r²SCAN predicts that a neutral vacancy on the Rb sublattice (VRb) in orthorhombic Rb2GeAs2 (Ibam, no. 72) (30 atoms per supercell, pure elements as reference) has a defect formation energy of 2.12 eV. LDA gives the (010) surface of Zr2CoGa (P21/m) (3.7 Å film) a WF of 3.76 eV. r²SCAN gives a neutral vacancy on the Mg sublattice (VMg) (site 1 of 3) in monoclinic Mg3Cd3S4Te2 (Pm, no. 6) (simulation box of 24 atoms) a mean outward relaxation of the nearest neighbours around the defect of -0.033 Å and a maximum host-atom displacement Δr_max of 0.456 Å. r²SCAN+SOC predicts that monoclinic BaSnZnSb2 (Cc, no. 9) has a near-Fermi-level density of states (DOS, window half-width ≈ 0.4 eV) of 0.120 states/eV per atom. r²SCAN gives a N-on-C substitution (NC) in trigonal SrHfB2C2 (P-3m1, no. 164) (1/8 substitution) a unit-cell edge length a of 2.960 Å, a c lattice constant of 8.228 Å, an average nearest-neighbor distance at the 3-coordinate dopant site of 1.749 Å and a volumetric strain based on volume per atom of 0.010 %. optB88-vdW predicts that tetragonal HfTa2Ge2 (P4/mbm, no. 127) has a near-Fermi-level density of states (DOS, window half-width ≈ 0.2 eV) of 0.253 states/eV per atom. GGA-PBEsol predicts that tetragonal YSc2N3 (P4/nmm, no. 129) has a formation enthalpy of -1.97 eV atom⁻¹. MN15 predicts that neutral Zn on the Cd site (ZnCd) (site 1 of 3) in trigonal MgCd3Zn2Se6 (P3m1, no. 156) (simulation box of 48 atoms) has a calculated largest spacing between adjacent energy levels near the Fermi level of 2.963 eV and a calculated HOMO-LUMO energy gap ΔEHL of 2.963 eV. r²SCAN+D3(BJ) gives monoclinic Sb2SSeTe (Cm, no. 8) a calculated lowest direct bandgap of 0.442 eV. HSE06 predicts that tetragonal Zn2Cd2SSeTe2 (P-4, no. 81) has a formation enthalpy of -0.68 eV atom⁻¹. HSE12 predicts that trigonal Nb4Se7S (P3m1, no. 156) has a near-Fermi-level density of states (DOS, window half-width ≈ 0.4 eV) of 0.424 states/eV per atom. GGA-PBEsol predicts that Cs3K2CuSb2 (C2/m) has a V/N of 38.6 A^3/atom. rVV10 predicts that monoclinic MgVI4 (P2/m, no. 10) has a B0 of 22 GPa. LDA predicts that a (110)-oriented surface of tetragonal Cd2OTe (I-42d, no. 122) (4.1 Å slab) has a conduction band minimum below the vacuum level of 4.16 eV. HISS gives trigonal RaSr2S3 (P-3m1, no. 164) an electron band mass of 0.43 m_0. HSE12s gives a (100)-oriented surface of tetragonal Ag2HgGeTe4 (I-42m, no. 121) (6.3 Å slab) an ionization potential (IP) of 5.69 eV.